Q: What does vdW-DF2 give for Ga1 Pt1 Sr1 [#194]?
A: The electronic density of states near the Fermi level (within about 0.2 eV) is 0.607 states/eV per atom.

Q: What does r2SCAN give for Mg1 Ni2 Zr1 [#38]?
A: The electronic density of states near the Fermi level (within about 0.2 eV) is 0.659 states/eV per atom, the isotropically averaged Drude plasma energy is 3.944 eV and the direction-averaged ρλ is 13.32 10⁻¹⁶ Ω m².

Task: estimate the LDA result for MgYPt2Si2 [P-3m1].
Answer: electronic density of states near the Fermi level (within about 0.2 eV) 0.411 states/eV per atom

Q: What does LDA give for Zr3S4Te2 [P-3m1] (+0.5% biaxial strain in the (0001) plane)?
A: The electronic density of states near the Fermi level (within about 0.2 eV) is 0.272 states/eV per atom, the strain energy Es is 0.347 meV atom⁻¹ and the mean in-plane stress σ∥ (positive = tensile) is 0.513 GPa.